First-principles data

Calculations on a Zr atom occupying an Al lattice site next to interstitial H (Zr<sub>Al</sub>–H<sub>i</sub>) in wurtzite aluminum nitride (charge -1, spin 1/2, about Cs symmetry, nucleus: Al with 4 N at 1.85 to 1.91 Å, 3.06 Å from the atom with the most spin) with DD-PBE0 on HSE06 geometries yield a quadrupole coupling constant C<sub>Q</sub>(²⁷Al) of 1.52 MHz and a spin density integrated over the atom's Voronoi cell of 0.016 electrons.

With LAK ΔSCF on r2SCAN geometries, we obtain for an In atom (neighbours O at 2.13, 2.19, 2.20, 2.23 and 2.26 Å; H at 1.95 Å; nearest metal Zn at 3.07 Å; 1.95 Å from the defect) at an O vacancy holding one H (charge -1; as H on metal; the missing O was bonded to 3 In; nearest metals In at 2.1 Å, In at 2.2 Å, In at 2.3 Å, Zn at 3.1 Å and Zn at 3.2 Å) in amorphous In-Zn oxide (In:Zn = 1:1) (remark: not checked against measurements; a learned potential made the glass; it may ionize in a larger cell; metals trap two of the electrons, and in HSE06 such forms are almost never as stable as charge +1; without the cell's charged background, about 0.2 eV higher per unit of positive charge) an In 3d core-level shift (CLS) from the mean In binding energy in the pristine film of -0.07 eV.

Calculations on an O atom (bonded to 2 In and 1 Ga; 3.40 Å from the defect) at an O vacancy holding two H (charge +2; as one H on metal and a hydroxyl; the missing O was bonded to 4 In; nearest metals In at 2.1 Å, In at 2.2 Å, In at 2.5 Å, In at 2.6 Å and Ga at 3.6 Å) in indium gallium oxide (amorphous, 2 In per 1 Ga) with HSE06 on r2SCAN geometries (remark: such values missed their lab check; a learned potential made the glass) yield a ¹⁷O quadrupolar coupling constant C_Q of 5.57 MHz.

Calculations on a S atom occupying an O lattice site next to a Zr atom occupying a Si lattice site (SO–ZrSi) in α-quartz silica [P3<sub>2</sub>21, No. 154] (in its lowest form at each charge) with r2SCAN (remark: not checked against measurements) yield a relaxation volume in charge state 0 of 40.6 Å³, a rate of change of formation energy with (001) in-plane biaxial tensile strain at charge 0 of -176 meV/%, a rate of change of the formation energy with uniaxial-stress tensile strain along [100], q = 0, lowest value over orientations of -120 meV/% and a highest slope of formation energy vs. tensile strain among defect orientations, uniaxial stress along [100], charge 0 of 15 meV/%.

Calculations on polar orthorhombic (Pca21) Hf0.75Zr0.25O2 with Ti on 6.25% of the cation sites (stress-free, one quasi-random Hf23Zr7Ti2O64 cell, lowest unconstrained path found for polarization reversal in 32 formula units) with HSE06 on r2SCAN+rVV10 geometries yield a calculated band-gap energy (at the transition state) of 4.76 eV.

Calculations on the band of the bend of OH bonded to Si (4 modes per cell) at the reacting site before the step O-H* + Hf(NMe2)4 → O-Hf(NMe2)3* + HNMe2 on β-Si<sub>3</sub>N<sub>4</sub>(0001) surface terminated with 6.0 OH and 6.0 NH per nm² (1.5 nm² cell) with PBEsol (remark: not checked against measurements) yield an out-of-plane IR intensity per cell of 100 km/mol.

With r2SCAN-D4//ωB97X-D3(BJ), we obtain for the product complex of the gas-phase ligand exchange Cu(dmap)2 + SiH2I2 → Cu(dmap)I + SiH2IOCH(CH2N(CH3)2)(CH3) (doublet; dmap: 1-dimethylamino-2-propoxide) (remark: not checked against measurements) a ΔH_298 with respect to the isolated reactants of -143.8 kJ/mol.

With RPBE, we obtain for Ru diffusing along the Σ11 (113)[1-10] STGB of fcc Rh (remark: the same calculation in r2SCAN missed its lab check; not relaxed in its magnetic state) an E<sub>m</sub> of the substitutional Ru–Rh vacancy pair along [33-2] of 1.91 eV.

Calculations on a surface F atom (bonded to Hf, and to Hf of the adsorbate; 0.5 Å above the adsorbate-free surface's top heavy atom) beside intact adsorbed HfCp(NMe2)3 on HfO<sub>2</sub>(-111) (monoclinic, fluorinated, F coverage 18.3 nm⁻²) (coverage 0.76 per nm²) with r2SCAN+rVV10 (remark: the surface is metastable, as it has a lower form; a bond of the surface opens) yield a bond distance R(F–Hf) of 1.99 Å and a distance from surface F to the bonded Hf atom of the adsorbate of 2.38 Å.

Calculations on the reaction Al(EtCp)Cl* → Al(EtCp)* + Cl* on Al-terminated Ni2Al3(10-11) with harmonic transition-state theory on rev-vdW-DF2 (remark: this method missed its lab check on barriers) yield a log10(k<sub>f</sub>/s⁻¹) at 200 °C of 11.1, a log10(k<sub>f</sub>/s⁻¹) at 300 °C of 11.6, a log10(k<sub>f</sub>/s⁻¹) at 400 °C of 12.0 and a common logarithm of the rate constant of the back reaction in s⁻¹ per site, at 300 °C and unit coverages of 8.6.

Calculations on an In atom (bonded to 6 O at 2.09 to 2.43 Å) in indium zinc oxide (amorphous, 5 In per 1 Zn) (defect-free, quenched sample 4) with r2SCAN with semicore states (remark: such values missed their lab check, which had only other elements; a learned potential made the glass) yield a ¹¹⁵In NMR quadrupolar coupling parameter C_Q of 104 MHz.

Calculations on Zn-substituted SiGe (F-43m, 1.56% Zn occupancy on the Ge site, 3.7×10²⁰ cm⁻³) (ordered alloy, periodic array of neutral dopants, at the undoped r2SCAN lattice, no spin-orbit coupling) with LAK on r2SCAN geometries (remark: the same calculation in HSE06 missed its lab check) yield a calculated energy gap change due to doping, between the band edges of host character of -0.146 eV.

Calculations on W diffusion along the coincidence interface of Rh(111) with Si-terminated 3C-SiC(111) (matched at 4:3 surface cells, rotated by 30°, SiC strained by 0.7% and 0.7%) with PBEsol (remark: the same calculation in r2SCAN missed its lab check; an idealized interface) yield an energy difference between substitutional W and the most stable state of W there of 0.00 eV and an E(W_Rh + V_Rh pair) − E(most stable W state there) of 1.46 eV.

Calculations on an O atom (bonded to 3 In and 1 Zn; 3.71 Å from the defect) at an O vacancy (charge 0; the missing O was bonded to 3 In and 1 Zn; nearest metals In at 1.7 Å, In at 2.2 Å, Zn at 2.3 Å, In at 2.7 Å and Zn at 3.4 Å) in amorphous In-Zn oxide (In:Zn = 2:1) with LAK on r2SCAN geometries (remark: such values missed their lab check; a learned potential made the glass; it may ionize in a larger cell) yield a ¹⁷O quadrupolar coupling constant C_Q of -2.19 MHz.

With PBEsol, we obtain for the band of the bend of SiH bonded to three Si (6 modes per cell) at the reacting site after the step Si-H* + SiCl4 → Si-SiCl3* + HCl on Si(100)-(2×1), with one H on each dimer atom (1.2 nm² cell) (remark: not checked against measurements; the product may have lower forms) an out-of-plane IR intensity per cell of 0.8 km/mol.

Calculations on the etch step CCl4(g) → CCl3 (on 2 Mg) + Cl (on 2 Mg), where the CCl3 is held only through its Cl, with no bond from its C to the surface (CCl4 breaking its C-Cl bond) on MgO(100) (clean surface) (1.41 nm² cell) with RPBE//r2SCAN+rVV10 (remark: not checked against measurements; a far lower form of the product probably exists; the saddle may be that of another motion) yield a ΔE‡_rev of 0.05 eV.

With r2SCAN+rVV10, we obtain for a shorted capacitor of polar (Pca21) HfO2 (111) between Ru(0001) electrodes (6 cation planes thick, hcp Ru strained to fit the film, abrupt single-domain model, polarization counted from cubic fluorite, with 1/2 H added for each outermost cation at its top interface, polarized away from the top interface) (remark: not checked against measurements) a zero-field out-of-plane polarisation of the structure at the film centre, referenced to the cubic fluorite phase of 33.0 μC cm⁻², an electric displacement field at the center of the film of 33.3 μC cm⁻², a mid-film strain along the film normal, referenced to bulk with identical in-plane lattice constants of 0.1 % and an average out-of-plane polar cation–anion displacement in the bulk of 0.17 Å.

Calculations on a Cr atom occupying a Ti lattice site (CrTi) in rutile titanium dioxide [P4<sub>2</sub>/mnm, No. 136] (charge +1, spin 1/2, about C1 symmetry, nucleus: Ti with 6 O at 1.90 to 2.01 Å, 2.94 Å from the atom with the most spin) with DD-PBE0 on HSE06 geometries (remark: not checked against measurements) yield a nuclear quadrupole coupling constant C<sub>Q</sub> of ⁴⁷Ti of -24.7 MHz.

With r2SCAN+rVV10, we obtain for polar orthorhombic HfO<sub>2</sub> (No. 29) with 3.12% of the anions replaced by N and 1.56% of the O sites vacant to balance charge ((001) film at -2% biaxial strain, Hf32O61N2 cell) (remark: not checked against measurements) an average clamped static dielectric constant of 19.5, an out-of-plane static dielectric constant at fixed strain of 20.9, a tr(ε<sub>∞</sub>)/3 of 4.82, a static relative permittivity ε<sub>r</sub> along the long axis a at constant strain of 17.5, a static dielectric constant along b at fixed strain of 20.0 and an ε<sub>cc</sub>(0) at fixed strain, c being the polar axis of 20.9.

With r2SCAN, we obtain for an α-In2Se3-type monolayer of In2SSe2 (Se-In-S-In-Se from the bottom) (relaxed from a polar start, fourfold metal below and sixfold above) (remark: not checked against measurements) a valence-band maximum (VBM) vs. vacuum above the slab of -6.775 eV and a CB edge position vs. top vacuum level of -5.471 eV.

With DD-RSH-CAM, we obtain for a Hf atom occupying a Cd lattice site (HfCd) in ordered Mg<sub>0.75</sub>Cd<sub>0.25</sub>Te [P-43m, No. 215] (an ordered alloy) (remark: spin-orbit coupling matters here, and is left out; less sure for a partly filled d or f shell) an ε(2+/1+) − E<sub>v</sub> of 1.62 eV, an E<sub>c</sub> − ε(2+/1+) of 1.74 eV, an ε(1+/0) − E<sub>v</sub> of 2.58 eV and an E<sub>c</sub> − ε(1+/0) of 0.77 eV.

Calculations on an ordered monolayer of the alcohol C4H10O (R-OH → RO* + H*, R = butyl, H* on a surface anion) on bare tetragonal SrTiO3(001), TiO2-ended (4.95 molecules per nm², 3 per cell) with rev-vdW-DF2 (remark: this kind of calculation missed its lab check; such tilts were far too large; protons moved, so the layer isn't quite the equation's product) yield an average chain tilt angle with respect to the surface normal of 33.7 °.

Calculations on a C atom occupying an O lattice site next to a Ta atom occupying a Hf lattice site (CO–TaHf) in ordered Hf<sub>0.5</sub>Zr<sub>0.5</sub>O<sub>2</sub> [Pc, No. 7] (polar orthorhombic phase, Hf and Zr in alternate (001) planes, charge 0, spin 1/2, on the O site with 2 Hf and 1 Zr at a mean 2.11 Å, about C1 symmetry, nucleus: Zr with 6 O at 2.04 to 2.30 Å and 1 C at 2.26 Å, 2.26 Å from the atom with the most spin) with DD-PBE0 on HSE06 geometries (remark: not checked against measurements; this charge is never the stable one; the sign means little, as η is near 1) yield a ⁹¹Zr nuclear quadrupole coupling constant (NQCC) of 15.5 MHz.

Calculations on an O atom (bonded to 2 In and 1 Zn; 3.18 Å from the defect) at interstitial H (charge +1; as a hydroxyl; nearest metals In at 2.6 Å, In at 2.6 Å, In at 2.6 Å, Ga at 2.7 Å and In at 2.8 Å) in amorphous In-Ga-Zn oxide (In:Ga:Zn = 3:1:1) with r2SCAN (remark: not checked against measurements; a learned potential made the glass; includes a lasting rearrangement of the glass; without the cell's charged background, about 0.2 eV higher per unit of positive charge; with the core hole its sign may differ) yield an O 1s binding energy shift in the initial-state approximation, relative to the O mean in the pristine film of 0.20 eV and an O 1s BE shift (initial state only, same atom, defective minus pristine) of 0.54 eV.